r2SCAN+rVV10 predicts that Cs2RbNbTe4 in I-42m (remark: elastically unstable) has a density of 4.40 g/cm³. r2SCAN+rVV10 gives C₄H₆N₁₁NaO₂ in C2/c, No. 15 (remark: elastically unstable) a density of 1.79 g/cm³.